Computed values

Calculations on Sc3TlB (Pm-3m) with r2SCAN meta-GGA yield a superconducting Tc for a Coulomb pseudopotential of 0.10 of 4.5 K and a superconducting Tc for a Coulomb pseudopotential of 0.16 of 1.9 K.

Calculations on SrPtGe (P213) with r2SCAN meta-GGA yield a superconducting Tc for a Coulomb pseudopotential of 0.10 of 0.00 K and a superconducting Tc for a Coulomb pseudopotential of 0.16 of 0.00 K.

Calculations on HfZr4C5 (I4/mmm) with PBEsol + SOC yield a superconducting Tc for a Coulomb pseudopotential of 0.10 of 0.00 K and a superconducting Tc for a Coulomb pseudopotential of 0.16 of 0.00 K.

With r2SCAN meta-GGA, we obtain for CsCl-type MgAg a superconducting Tc for a Coulomb pseudopotential of 0.10 of 0.00 K and a superconducting Tc for a Coulomb pseudopotential of 0.16 of 0.00 K.

With PBEsol + SOC, we obtain for CsCl-type YTl a superconducting Tc for a Coulomb pseudopotential of 0.10 of 0.00 K and a superconducting Tc for a Coulomb pseudopotential of 0.16 of 0.00 K.

With r2SCAN meta-GGA, we obtain for tetragonal Cu8Si (I4/mmm) a superconducting Tc for a Coulomb pseudopotential of 0.10 of 0.00 K and a superconducting Tc for a Coulomb pseudopotential of 0.16 of 0.00 K.

Calculations on orthorhombic neptunium (Pnma) with PBEsol + SOC yield a superconducting Tc for a Coulomb pseudopotential of 0.10 of 0.36 K and a superconducting Tc for a Coulomb pseudopotential of 0.16 of 0.00 K.

With r2SCAN meta-GGA, we obtain for hexagonal Y3Mg7Ru (P63/mmc) a superconducting Tc for a Coulomb pseudopotential of 0.10 of 0.00 K and a superconducting Tc for a Coulomb pseudopotential of 0.16 of 0.00 K.

With r2SCAN meta-GGA, we obtain for alpha-pentatantalum trisilicide (I4/mcm) a superconducting Tc for a Coulomb pseudopotential of 0.10 of 0.21 K and a superconducting Tc for a Coulomb pseudopotential of 0.16 of 0.00 K.

Calculations on CsCl-type TiOs with PBEsol + SOC yield a superconducting Tc for a Coulomb pseudopotential of 0.10 of 0.00 K and a superconducting Tc for a Coulomb pseudopotential of 0.16 of 0.00 K.

Calculations on hcp hafnium metal (P63/mmc) with PBEsol + SOC yield a superconducting Tc for a Coulomb pseudopotential of 0.10 of 0.62 K and a superconducting Tc for a Coulomb pseudopotential of 0.16 of 0.10 K.

With r2SCAN meta-GGA, we obtain for GaAl2C (P63/mmc) a superconducting Tc for a Coulomb pseudopotential of 0.10 of 3.3 K and a superconducting Tc for a Coulomb pseudopotential of 0.16 of 1.6 K.

Calculations on B2 CuZn with r2SCAN meta-GGA yield a superconducting Tc for a Coulomb pseudopotential of 0.10 of 0.00 K and a superconducting Tc for a Coulomb pseudopotential of 0.16 of 0.00 K.

Calculations on orthorhombic V3Cu (Cmmm) with r2SCAN meta-GGA yield a superconducting Tc for a Coulomb pseudopotential of 0.10 of 6.2 K and a superconducting Tc for a Coulomb pseudopotential of 0.16 of 2.7 K.

Calculations on ThRhSn (P-62m) with PBEsol + SOC yield a superconducting Tc for a Coulomb pseudopotential of 0.10 of 0.00 K and a superconducting Tc for a Coulomb pseudopotential of 0.16 of 0.00 K.

Calculations on rhombohedral Hf2PSe2 (R-3m) with r2SCAN meta-GGA yield a superconducting Tc for a Coulomb pseudopotential of 0.10 of 1.2 K and a superconducting Tc for a Coulomb pseudopotential of 0.16 of 0.31 K.

With r2SCAN meta-GGA, we obtain for tetragonal Mg3PtAu2 (P4/mmm) a superconducting Tc for a Coulomb pseudopotential of 0.10 of 0.00 K and a superconducting Tc for a Coulomb pseudopotential of 0.16 of 0.00 K.

Calculations on hexagonal LaYPd4Sn2 (P-6m2) with r2SCAN meta-GGA yield a superconducting Tc for a Coulomb pseudopotential of 0.10 of 0.70 K and a superconducting Tc for a Coulomb pseudopotential of 0.16 of 0.14 K.

With r2SCAN meta-GGA, we obtain for hexagonal PdBi (P63/mmc) a superconducting Tc for a Coulomb pseudopotential of 0.10 of 0.68 K and a superconducting Tc for a Coulomb pseudopotential of 0.16 of 0.16 K.

With r2SCAN meta-GGA, we obtain for Sc3NiPd2 (P4/mmm) a superconducting Tc for a Coulomb pseudopotential of 0.10 of 0.21 K and a superconducting Tc for a Coulomb pseudopotential of 0.16 of 0.00 K.

With r2SCAN meta-GGA, we obtain for trigonal YMgAlGe2 (P3m1) a superconducting Tc for a Coulomb pseudopotential of 0.10 of 0.00 K and a superconducting Tc for a Coulomb pseudopotential of 0.16 of 0.00 K.

With PBEsol + SOC, we obtain for tetragonal ThNiSi (I41md) a superconducting Tc for a Coulomb pseudopotential of 0.10 of 3.7 K and a superconducting Tc for a Coulomb pseudopotential of 0.16 of 1.7 K.

Calculations on rhombohedral La8AsSe3S4 (R-3m) with r2SCAN meta-GGA yield a superconducting Tc for a Coulomb pseudopotential of 0.10 of 0.14 K and a superconducting Tc for a Coulomb pseudopotential of 0.16 of 0.00 K.

With r2SCAN meta-GGA, we obtain for thiospinel CuIr2S4 (Fd-3m) a superconducting Tc for a Coulomb pseudopotential of 0.10 of 3.4 K and a superconducting Tc for a Coulomb pseudopotential of 0.16 of 1.4 K.

Calculations on Li3Al2 (R-3m) with r2SCAN meta-GGA yield a superconducting Tc for a Coulomb pseudopotential of 0.10 of 0.00 K and a superconducting Tc for a Coulomb pseudopotential of 0.16 of 0.00 K.

Calculations on cubic Rh2As (Fm-3m) with r2SCAN meta-GGA yield a superconducting Tc for a Coulomb pseudopotential of 0.10 of 0.00 K and a superconducting Tc for a Coulomb pseudopotential of 0.16 of 0.00 K.

With r2SCAN meta-GGA, we obtain for tetragonal CaPd2Si2 (I4/mmm) a superconducting Tc for a Coulomb pseudopotential of 0.10 of 1.2 K and a superconducting Tc for a Coulomb pseudopotential of 0.16 of 0.25 K.

With r2SCAN meta-GGA, we obtain for Ta2GaC MAX phase (P63/mmc) a superconducting Tc for a Coulomb pseudopotential of 0.10 of 1.3 K and a superconducting Tc for a Coulomb pseudopotential of 0.16 of 0.31 K.

Calculations on rhombohedral Sc3Zr5N8 (R-3m) with r2SCAN meta-GGA yield a superconducting Tc for a Coulomb pseudopotential of 0.10 of 9.2 K and a superconducting Tc for a Coulomb pseudopotential of 0.16 of 4.0 K.

Calculations on monoclinic tungsten mononitride (Cm) with r2SCAN meta-GGA yield a superconducting Tc for a Coulomb pseudopotential of 0.10 of 0.00 K and a superconducting Tc for a Coulomb pseudopotential of 0.16 of 0.00 K.

Calculations on Pt2Si (I4/mmm) with r2SCAN meta-GGA yield a superconducting Tc for a Coulomb pseudopotential of 0.10 of 0.00 K and a superconducting Tc for a Coulomb pseudopotential of 0.16 of 0.00 K.

With r2SCAN meta-GGA, we obtain for monoclinic La5Ru2 (C2/c) a superconducting Tc for a Coulomb pseudopotential of 0.10 of 4.7 K and a superconducting Tc for a Coulomb pseudopotential of 0.16 of 2.9 K.